Computed values

r2SCAN run on Ba3ZrTa2O9 in P4/mmm, neutral Zr interstitial, 30-atom cell finished: density of states within about 0.4 eV of the Fermi level = 0.249 states/eV per atom
r2SCAN run on Zr3HfO8 in Pmm2, N substituting for O (site 1 of 6), 12.5% N finished: lattice constant a = 3.442 Å, lattice constant b = 7.719 Å, lattice constant c = 5.175 Å, mean distance from the doped site to its 2 nearest neighbours = 2.140 Å, change in volume per atom = 2.158 %
mBEEF run on (101̄0) VCsI₃ surface in P6₃/mmc, 13.8 Å thick (remark: not the ground state) finished: net magnetic moment = 0.6 μB/atom
r2SCAN run on ZrTi3N2 in Amm2, (010) surface, 13.9 Å film finished: density of states within about 0.2 eV of the Fermi level = 0.631 states/eV per atom
HSE06 run on PtHf₂Se₄Te₂, neutral platinum antisite on the selenium site (site 3 of 4) in a sheet, 27-atom supercell finished: height between the outermost atoms = 3.442 Å, mean outward shift of the defect site's first shell of neighbours = 0.003 Å, largest shift of a host atom = 0.093 Å
PET-OMAD-S (machine-learned potential) run on AgPtRu₂ in R3m finished: shear modulus (Hill average) = 90.69 GPa, Young's modulus (Hill average) = 239.6 GPa, elastic constant C11 = 434.4 GPa, elastic constant C12 = 172.0 GPa, elastic constant C13 = 120.0 GPa, elastic constant C33 = 340.4 GPa
HSE06 run on AlLa₃O in Cmcm finished: density of states within about 0.2 eV of the Fermi level = 0.653 states/eV per atom
r2SCAN+SOC run on (001) BiPdMg₄ surface in C2/c, 5.3 Å thick finished: work function = 3.9 eV
r2SCAN run on SrRuNiO6 in P312, (11-20) surface, 10.0 Å film finished: net magnetic moment = 0.2 μB/atom
SG4 run on NiHf₄Ge₄ in C2/m, tungsten-on-hafnium substitution (14-fold site), site fraction 1/12 (remark: doubtful: it includes the strain energy of another functional's geometry) finished: substitution energy = 2.3 eV
HSE06 run on Sn₂GeS₂Se₄, bismuth-on-tin substitution in a sheet, dopant: Bi, 16.7% finished: calculated widest gap near the Fermi level = 1.083 eV
PET-OMat-S (machine-learned potential) run on Ta4Nb5 in P-3m1 finished: bulk modulus = 175 GPa
HSE06 run on (010) InCuAg₄ surface in Amm2, 8.8 Å thick finished: calculated band gap = 0.0 eV
PET-MAD-S 1.6 (machine-learned potential) run on Hf2Zn2Ga in Cmmm, (110) surface, 12.0 Å film finished: surface energy = 2.1 J/m2
optB88-vdW run on TiV4Pt5 in P4/mmm finished: density of states within about 0.2 eV of the Fermi level = 0.778 states/eV per atom
PBEsol run on Al₃CoTi₄ in Cm, platinum-on-cobalt substitution, site fraction 1/5 finished: density of states within about 0.4 eV of the Fermi level = 0.935 states/eV per atom